Computed values

| compound | space group | case | method | Debye temperature (elastic) [K] |
|---|---|---|---|---|
| Sr₂LuSbO₆ | C2/m | - | GGA-PBEsol | 449.4 |
| La₄SnPTe₂ | P2/m | - | GGA-PBEsol | 237.8 |
| CdAlPS | R3m | - | GGA-PBEsol | 337.4 |
| NaNi2In2 | C2/m | - | GGA-PBEsol | 231.2 |
| ordered AlP₀.₂As₀.₆Sb₀.₂ | Imm2 | fixed Ga₅PAs₃Sb cell | r²SCAN | 398.2 |
| NbOF₂ | P4/mmm | - | GGA-PBEsol | 508.9 |
| CoAg₂Cu | P4/mmm | - | BEEF-vdW | 270.7 |
| ordered Ba₀.₅Sr₀.₅In | R3m | - | WC | 151.7 |
| Ba₂Ag₂HfS₅ | C2/m | - | r²SCAN | 255.2 |
| YLiGa | C2/m | - | GGA-PBEsol | 279.7 |
| La₂S₂HF | P6̄m2 | fixed La₂Se₂HF cell | GGA-PBEsol | 336.9 |
| ZnTaNi₂ | P4/mmm | - | HSE | 351.7 |